DFT results

HSE predicts that a Ca_Si center in 4H-CSi (4H polytype, charge 0, spin 1, on the quasi-cubic site of Si, about Cs symmetry, nucleus: Si with 4 C at 1.86 to 1.91 Å, 1.86 Å from the atom with the most spin, mean of 4 alike) (remark: the isotropic part lacks core polarization) has a ²⁹Si principal hyperfine coupling constant (smallest in magnitude) of 13.9 MHz, a ²⁹Si principal hyperfine coupling constant (intermediate in magnitude) of 14.0 MHz and a ²⁹Si A-tensor eigenvalue of greatest magnitude of 14.7 MHz.
HSE predicts that the Sn_Si-Co_i complex in diamond cubic Si (charge +1, spin 1, about C2v symmetry, nucleus: Si with 4 Si at 2.35 to 2.36 Å, 4.48 Å from the atom with the most spin, mean of 2 alike) (remark: the isotropic part lacks core polarization) has a ²⁹Si principal hyperfine coupling constant (smallest in magnitude) of -3.08 MHz, a ²⁹Si principal hyperfine coupling constant (intermediate in magnitude) of -3.22 MHz and a ²⁹Si A-tensor eigenvalue of greatest magnitude of -4.47 MHz.
HSE predicts that P on Ge's site next to interstitial O in zinc-blende SiGe (F-43m) (an ordered alloy, charge 0, spin 1/2, about Cs symmetry, nucleus: Si with 4 Ge at 2.40 to 2.41 Å, 5.94 Å from the atom with the most spin, mean of 2 alike) (remark: this charge is never the stable one; probably depends on the cell's size; sensitive to the k-mesh; the isotropic part lacks core polarization) has a ²⁹Si principal hyperfine coupling constant (smallest in magnitude) of -19.5 MHz, a ²⁹Si principal hyperfine coupling constant (intermediate in magnitude) of -20.6 MHz and a ²⁹Si A-tensor eigenvalue of greatest magnitude of -22.8 MHz.
HSE gives Si on Hf's site next to Si on Hf's site in HfSiO4 (I41/amd) (charge +1, spin 1/2, about C1 symmetry, nucleus: Si with 4 O at 1.61 to 1.70 Å, 1.7 Å from the atom with the most spin) (remark: the isotropic part lacks core polarization) a ²⁹Si principal hyperfine coupling constant (smallest in magnitude) of 30.8 MHz, a ²⁹Si principal hyperfine coupling constant (intermediate in magnitude) of 33.5 MHz and a ²⁹Si A-tensor eigenvalue of greatest magnitude of 34.3 MHz.